DFT results

orthorhombic BiYCaSe₄ in Pnma, no. 62, ion: Mn2+ / r2SCAN+U, scaled to measurement / E_em(Mn²⁺) from r²SCAN+U 2.039 eV
tetragonal Ag₃Mg₅ in I4/mcm, no. 140, (321) slab / r²SCAN / E_surf 0.91 J/m²
BaSr2MgSi2O8 in P-3m1 / HSE / magnetization M 0.00 Bohr magnetons per atom
BaMnRuP2 in P4/nmm / r²SCAN / magnetization M 0.00 Bohr magnetons per atom
orthorhombic V₂HfO₆ in Pbcn, no. 60 / r2SCANh (remark: the magnetic order is undecided) / maximum magnetic moment on an individual atom 0.76 μB / magnetization 0.26 T / energy gain of the FM state over the most stable alternative spin configuration 1 meV per magnetic atom
NaTbSi2O6 in P-1 / r²SCAN / atomic volume 14.1 Å3/atom
MnSeO3 in P21/c / r2SCAN+U / heat of formation -1.45 eV/atom [experiment: MnSeO3 (amorphous): formation enthalpy = -165.9 kcal/mol (298 K, solution calorimetry)]
monoclinic VCa₅O₆ in C2/m, no. 12 / r²SCAN / heat of formation -3.03 eV/atom
orthorhombic CdDy₅ in Cmmm, no. 65 / r²SCAN / compression modulus 45 GPa
monoclinic AlB₁₅As₈P₈ in C2, no. 5 / r2SCANh / atomic volume 13.1 Å3/atom
hexagonal Pt₂LuB in P6₂22, no. 180 / r2SCAN+rVV10 / heat of formation -1.06 eV/atom
cubic ordered ZnTe₀.₂₅S₀.₇₅ in P-43m, no. 215 / r²SCAN / heat of formation -0.82 eV/atom